## HfO2 glass, C_Hf defect, ⟨…⟩ over sites
r²SCAN results
remark: the same calculation in HSE06 failed its lab check; a learned potential made the glass
transition level ε(+/0) measured from the VBM: 0.41 eV
transition level ε(0/−) measured from the VBM: 3.68 eV
transition level ε(−/2−) measured from the VBM: 2.29 eV
transition level ε(0/2−) measured from the VBM: 2.99 eV

## Zn25.7In19.4O54.9 glass
r2SCAN+rVV10 results
remark: a learned potential made the glass
harmonic c_V at 100 K: 0.199 J/(g K)
harmonic c_V at 150 K: 0.282 J/(g K)
harmonic c_V at 200 K: 0.344 J/(g K)
harmonic c_V at 250 K: 0.389 J/(g K)
harmonic c_V at 300 K: 0.420 J/(g K)
harmonic c_V at 400 K: 0.457 J/(g K)

## SiBC:H glass (37 at.% Si, 18 at.% B, 5 at.% C and 40 at.% H, 1.777 g/cc)
r2SCAN+rVV10 results
remark: a learned potential made the glass; the alloy has partly unmixed
harmonic c_V at 500 K: 1.30 J/(g K)
harmonic c_V at 600 K: 1.39 J/(g K)

## HfSiO4 glass, Ti_Si defect, ⟨…⟩ over sites
HSE06 results
remark: this method failed its lab check; a learned potential made the glass
transition level ε(0/−) measured from the VBM: 4.80 eV
transition level ε(0/−) measured down from the CBM: 1.14 eV
transition level ε(−/2−) measured from the VBM: 5.32 eV
transition level ε(−/2−) measured down from the CBM: 0.62 eV
transition level ε(0/2−) measured from the VBM: 5.06 eV
transition level ε(0/2−) measured down from the CBM: 0.88 eV

## Si–Al–O–N glass (30.2 at.% Si, 4.5 at.% Al, 61.3 at.% O and 3.9 at.% N)
r2SCAN+rVV10 results
remark: a learned potential made the glass; this method failed its lab check; its conductivities tend to be low
k_AF (T = 600 K): 1.17 W m-1 K-1

## amorphous Ge23Sb12Te56Se9
r2SCAN with HSE06's shift results
remark: a learned potential made the glass; this method failed a lab check: Tauc gap, between like materials
computed E_g (Tauc): 0.745 eV

## Hf–La–O–N glass (23 at.% Hf, 16 at.% La, 43.3 at.% O and 17.7 at.% N)
r2SCAN+rVV10 results
remark: a learned potential made the glass; this method failed its lab check; its conductivities tend to be low
Allen-Feldman thermal conductivity at 300 K: 0.727 W m-1 K-1
D_th at 300 K: 0.329 mm²/s

## amorphous Ta77Ge13Bi10 oxide
r2SCAN with HSE06's shift results
remark: a learned potential made the glass
computed E_g (Tauc): 4.566 eV
refractive index at 633 nm: 2.054

## Si–Sr–O–N glass (40.8 at.% Si, 2.1 at.% Sr, 4 at.% O and 53.1 at.% N)
r²SCAN results
remark: a learned potential made the glass
ε_s: 8.548

## AsSe glass (atomic ratio As:Se = 16:84)
r2SCAN+rVV10 results
remark: a learned potential made the glass; this method failed its lab check; its conductivities tend to be low
k_AF (T = 600 K): 0.143 W m-1 K-1

## SbTeSe glass (atomic ratio Sb:Te:Se = 17:51:32)
r2SCAN+rVV10 results
remark: a learned potential made the glass; this method failed its lab check; its conductivities tend to be low
k_AF (T = 100 K): 0.146 W m-1 K-1
k_AF (T = 150 K): 0.152 W m-1 K-1
k_AF (T = 200 K): 0.154 W m-1 K-1
k_AF (T = 250 K): 0.155 W m-1 K-1
k_AF (T = 400 K): 0.156 W m-1 K-1
k_AF (T = 500 K): 0.157 W m-1 K-1

## amorphous Hf93Zr7 oxide
r2SCAN+rVV10 results
remark: a learned potential made the glass
harmonic c_V at 100 K: 0.117 J/(g K)
harmonic c_V at 150 K: 0.174 J/(g K)
harmonic c_V at 200 K: 0.219 J/(g K)
harmonic c_V at 250 K: 0.252 J/(g K)
harmonic c_V at 300 K: 0.277 J/(g K)
harmonic c_V at 400 K: 0.309 J/(g K)